Q: What does WC give for P_Ti in ilmenite TiNiO3 (1 in 8) (remark: not the ground state)?
A: The net μ_spin per cell is 15 μ_B and the maximum atom-resolved spin moment is 1.489 μ_B.

Task: estimate the PET-MAD-S 1.6 (machine-learned potential) result for TlLa5S4 [I4/m].
Answer: formation energy from the elements -2.0 eV per atom

Task: estimate the HSEsol result for the (110) surface of MgAg8Sn2 [C2/m] (7.9 Å film).
Answer: calculated VBM–CBM gap 0.0 eV

Q: What does DFT (r2SCAN) give for Cl substituting for Te in MgHgTe2 [I-42d] (1 in 20) (remark: doubtful)?
A: The energy of substitution is -0.5 eV.

Q: What does r²SCAN+D3(BJ)-ATM give for boron replacing zinc (site 1 of 2) in β-ZnP2 [P2_1/c, #14] (1 in 8)?
A: The calculated energy separation between the highest filled and lowest empty states is 0.000 eV.

Q: What does DFT (r2SCAN) give for the (110) surface of NiNbTa [Fmmm] (4.2 Å film)?
A: The work function φ is 4.0 eV.

Q: What does DFT (LDA) give for GaNb2C MAX phase [P63/mmc]?
A: The mean density of states in a window of roughly ±0.4 eV centred on E_F is 0.411 states/eV per atom.

Q: What does DFT (LDA) give for a (110) thin film of CuScSe2 (about 11 Å thick (on the ordered crystal's own axes))?
A: The conduction band minimum below the vacuum level is 4.5 eV.

Q: What does AM05 give for Cl substituting for S (site 2 of 2) in a sheet of NiCuS4 (1 in 24)?
A: The work function φ is 5.2 eV.

Task: estimate the DFT (r2SCAN) result for neutral Nb_Ti in MoTiNb2C4 [I-4m2] (32-atom cell).
Answer: mean density of states in a window of roughly ±0.4 eV centred on E_F 0.389 states/eV per atom

Q: What does PBEsol+SOC give for NdN [Fm-3m]?
A: The net magnetization is 1.5 μ_B/atom.
When it is measured, the saturation moment per atom is 1.55 μB (NaCl type, 0 K).

Task: estimate the OFR2 result for In substituting for Ge in ThFe2Ge2 [I4/mmm] (1 in 10).
Answer: mean density of states in a window of roughly ±0.4 eV centred on E_F 0.796 states/eV per atom